{"formula": "monoclinic HfO₂", "sg": "P2₁/c, No. 14", "case": "Sc incorporated on the Hf sublattice", "xc": "HSE06", "remark": "less sure for a partly filled d or f shell; a charge may not be stable; the host's gap may be too narrow; not checked against measurements", "(+2/+1) double donor level above the valence band [eV]": 0.28, "(+2/+1) double donor level below the conduction band [eV]": 5.40}
{"formula": "baddeleyite (ZrO₂)", "case": "Co incorporated on the Zr sublattice", "xc": "r2SCAN with HSE06 band edges", "remark": "less sure for a partly filled d or f shell; the host's gap may be too narrow; this method missed its lab check", "(0/−1) acceptor level above the valence band [eV]": 1.42, "(0/−1) acceptor level below the conduction band [eV]": 3.79, "(−1/−2) double acceptor level above the valence band [eV]": 2.41, "(−1/−2) double acceptor level below the conduction band [eV]": 2.80}